Computed values

## SrPdGa2Si (Imm2)
r²SCAN results
density of states at the Fermi level: 0.29 per eV per atom

## LaCuAgZn3 (P-6m2)
r²SCAN results
density of states at the Fermi level: 0.49 per eV per atom

## Ca5YS6 (C2/m)
r²SCAN results
density of states at the Fermi level: 0.20 per eV per atom

## V3Mo2Fe (P4/mmm)
r²SCAN results
density of states at the Fermi level: 0.48 per eV per atom

## YMg2Zn2 (I4/mmm)
r²SCAN results
density of states at the Fermi level: 0.54 per eV per atom

## Mg3CoAl3Si2 (P-62m)
r²SCAN results
density of states at the Fermi level: 0.23 per eV per atom

## MnFeCrSe4 (P4122)
r²SCAN results
density of states at the Fermi level: 0.062 per eV per atom

## TiPt12Zn3 (P4/mmm)
r²SCAN results
density of states at the Fermi level: 0.75 per eV per atom

## Sr3Rh7Ga2 (R-3m)
r²SCAN results
density of states at the Fermi level: 0.35 per eV per atom

## Sr5Zn6 (Cmmm)
r²SCAN results
density of states at the Fermi level: 0.84 per eV per atom

## Ba2Pt8Ge (Amm2)
r²SCAN results
density of states at the Fermi level: 0.45 per eV per atom

## ScRhZn (P-62m)
r²SCAN results
density of states at the Fermi level: 0.67 per eV per atom

## Sr5InGa5 (P-6m2)
r²SCAN results
density of states at the Fermi level: 0.59 per eV per atom

## Cs3Ag2NiCl9 (P-3m1)
r²SCAN+U+rVV10 results
density of states at the Fermi level: 0.27 per eV per atom

## Ba7In(BO3)6 (R-3)
r²SCAN results
density of states at the Fermi level: 0.38 per eV per atom

## Y3Ag2Au (P4/mmm)
r²SCAN results
density of states at the Fermi level: 0.53 per eV per atom